Computed values

Q: What does r2SCAN give for Ti₃BBi (space group P6₃/mmc)?
A: The Ti-site Vzz is 7.02 ×10²¹ V/m², the Ti-site field-gradient asymmetry parameter is 0.72, the size of the Ti NMR quadrupolar coupling CQ is 41.9 MHz, the highest pure quadrupole resonance frequency of titanium is 8.49 MHz, the B-site Vzz is 0.75 ×10²¹ V/m² and the B-site field-gradient asymmetry parameter is 0.00.

Task: estimate the r2SCAN result for Mg₃Zn₄Al₂ (space group C2/m).
Answer: ε2 at 3 eV excluding the intraband (Drude) term 11 and ε2 at 5 eV excluding the intraband (Drude) term 1.9

Task: estimate the r2SCAN result for LaCoSi₂ (space group Cmcm).
Answer: DOS at EF 0.48 per eV per atom

Task: estimate the r2SCAN+U result for Pb2NiPdO6 (space group R3).
Answer: E_f -0.96 eV/atom